Simulation summary

Mn substituting for Ni at the Σ5 (310)[001] symmetric tilt grain boundary in CsCl-type NiAl, 1.29 solute atoms per nm²
functional: r2SCAN
smallest distance between an manganese atom and any aluminum atom: 2.60 Å
smallest distance between an manganese atom and any nickel atom: 2.79 Å
expansion normal to the boundary relative to the clean boundary: 0.06 Å
moment on the Mn solute atom: 3.42 μ_B

anion-doped polar o-HfO2 with 6.25% of the anion sites occupied by N and 3.12% of the O sites vacant as charge compensation, stress-free, Hf32O58N4 cell, single domain, axis 1 the long one and 3 along the polarization as counted from fluorite
functional: HSE06
remark: not checked against measurements
C11: 360 GPa
C22: 437 GPa
C33: 433 GPa
C23: 140 GPa
C13: 104 GPa
C12: 138 GPa

gas-phase dissociative electron attachment e⁻ + AlMe2(NEtMe) → AlMe(NEtMe) + CH3⁻
functional: ωB97M-V//ωB97X-D3(BJ)
remark: not checked against measurements
thermochemical reaction threshold ΔE(0 K): 3.65 eV

electron-attachment-induced cleavage of vapor-phase BCl(NH2) into neutral B(NH2) and the atomic chlorine anion
functional: r2SCAN-D4//ωB97X-D3(BJ)
remark: not checked against measurements
thermochemical reaction threshold ΔE(0 K): 0.58 eV

the reaction CF3CO* → CF3* + CO* on Rh(111) precovered with 4.0 N per nm², 1.01 nm² cell
functional: RPBE//rev-vdW-DF2
activation energy (Ea) relative to the adsorbed reactant state: 1.49 eV
activation energy of the reverse reaction from the separately adsorbed products: 2.37 eV
transition-state energy relative to that on the clean surface, both referenced to the gas phase: 0.40 eV

gaseous RuH3⁺, triplet, rearranged, cation of: ruthenium trihydride
functional: ωB97X-D3(BJ)
Hirshfeld partial charge on ruthenium: 0.83 e
lowest Hirshfeld partial charge on any H atom: 0.02 e
most positive hydrogen Hirshfeld atomic charge: 0.08 e
Hirshfeld ρs(Ru): 1.99
minimum Hirshfeld spin population on any H atom: -0.01
highest Hirshfeld spin population among the hydrogen atoms: 0.01

gas-phase reaction Ta((CH3)3CN)(N(CH3)2)3 → Ta(CH3C(CH3)N)(N(CH3)2)3 + CH3
functional: r2SCAN+rVV10//PBE0-D3(BJ)
remark: not checked against measurements
reaction enthalpy at 298 K: 269.6 kJ/mol

CF4 on a distorted clean cubic TaN(100) surface, coverage 0.65 per nm², intact
functional: rev-vdW-DF2
remark: the same calculation in r2SCAN+rVV10 missed its lab check; the program warned about an electronic state; the thin slab distorts; the surface is metastable, as it has a lower form; at best metastable, as a reacted form is lower in r2SCAN+rVV10
electronic adsorption energy ΔE_ads, exothermic negative: -0.18 eV